Computed values

crystal  symmetry  method  cell volume per atom [Å3/atom]
Ni4LiSb  C2/m  DFT-LDA  11.6